[r²SCAN+D3(BJ)] Li2H8AsPC2O6 (P21, monoclinic): formation energy = -1.19 eV/atom
[r²SCAN+rVV10] Zr4V4RuNi3 (Amm2, orthorhombic), neutral Ru_Zr (next to 6 Ni, 1 Ru, 5 V and 4 Zr), 36-atom host supercell: density of states within about 0.4 eV of the Fermi level = 1.011 states/eV per atom
[HSE06] MnSn (P6/mmm, hexagonal), (10-10)-oriented surface, 7.7 Å thick: magnetic moment = 2.02 μB/atom
[r²SCAN+rVV10] MoTe2 (P-6m2), sheet, 1 layer: ionization potential = 5.08 eV [lab value: MoTe2 (P63/mmc): ionisation energy = 4.9 eV ((0001) face, photoemission)]
[HSE06] AgMnSe2 (P-3m1), (10-10) surface, 13.0 Å film: work function = 5.69 eV
[optPBE-vdW] vanadium diselenide (VSe2), neutral Vac_Se in a sheet, 36-atom host supercell: work function = 5.47 eV
[PBEsol] CrIrGa2 (Fm-3m, cubic), (110)-oriented surface, 6.4 Å thick: density of states within about 0.2 eV of the Fermi level = 0.548 states/eV per atom, spin polarisation near the Fermi level = 10.47 %, largest spin moment on one atom = 3.142 μB
[r²SCAN] Ti3PdAl2 (Cmmm, orthorhombic), (100)-oriented surface, 9.5 Å thick: surface energy = 1.94 J/m2